Task: estimate the DFT-r2SCAN result for the Sc<sub>17</sub>VB<sub>36</sub>(01-12) surface in R-3m.
Answer: specific surface energy 2.46 J/m^2

Task: estimate the DFT-r2SCAN result for Ba2InSbTe5 in Pnma.
Answer: minimum site-exchange energy of two unlike atoms 0.92 eV

Task: estimate the DFT-r2SCAN result for ErNiSi<sub>2</sub> in Cmcm (remark: 4f moments left out).
Answer: net spin moment 0.00 Bohr magnetons per atom

Q: What does DFT-r2SCAN give for Ca<sub>2</sub>TiPt<sub>7</sub>P<sub>3</sub> in I-4m2?
A: The calculated band gap E<sub>g</sub> is 0.00 eV.

Q: What does a fit to the RPA's screening (on r2SCAN's bands) give for BaSrV4N8 in P-31m?
A: The inverse screening radius is 1.33 Å⁻¹.

Task: estimate the DFT-r2SCAN result for the (10-1) surface of La4Ti9Si4O30 in C2/m.
Answer: r2SCAN-calculated energy of nondissociative adsorption of CH<sub>4</sub> -0.24 eV

Task: estimate the r2SCAN+rVV10 result for CuIn24Si11S36 in P1.
Answer: crystal density 3.97 g/cm3, energy relative to competing phases 104 meV atom⁻¹ and E<sub>coh</sub> per atom 3.77 eV atom⁻¹

Q: What does r2SCAN+U give for PbV<sub>4</sub>O<sub>9</sub> in P4/n?
A: The shear modulus G is 36 GPa and the Young modulus is 87 GPa.

Task: estimate the DFT-r2SCAN result for Cu2ScO4 in C2/c.
Answer: net spin moment 0.00 Bohr magnetons per atom

Task: estimate the HSEsol result for Ag<sub>8</sub>MnAl<sub>7</sub>Te<sub>16</sub> in I-4.
Answer: net spin moment 0.13 Bohr magnetons per atom

Task: estimate the G₀W₀@r2SCAN (with r2SCAN's spin-orbit coupling added) result for AgZnGaTe3 in C2221.
Answer: calculated lowest direct G₀W₀ quasiparticle gap including SOC 1.35 eV and calculated offset of the smallest direct gap above the band gap in G0W0 with SOC 0.00 eV

Task: estimate the DFT-r2SCAN result for the beta-ZnC<sub>2</sub>O<sub>4</sub>(010) surface.
Answer: specific surface energy 0.25 J/m^2

Q: What does DFT-r2SCAN give for KZnAs in P6<sub>3</sub>/mmc?
A: The crystal density is 3.79 g/cm3, the energy relative to competing phases is -104 meV atom⁻¹ and the E<sub>coh</sub> per atom is 2.33 eV atom⁻¹.

Task: estimate the r2SCANh result for Cu16SnSi7Se16S8 in Pm.
Answer: calculated energy gap including spin-orbit interaction 1.42 eV, crystal density 4.98 g/cm3 and energy relative to competing phases 32 meV atom⁻¹

Task: estimate the HSE06+D3 result for KInTe<sub>2</sub> in I4/mcm.
Answer: calculated E<sub>g</sub>^dir 2.03 eV, calculated energy gap including spin-orbit interaction 1.55 eV, crystal density 5.35 g/cm3 and energy relative to competing phases -114 meV atom⁻¹

Q: What does r2SCAN+rVV10 give for the face-centered cubic Rh(331) surface?
A: The specific surface energy is 3.03 J/m^2.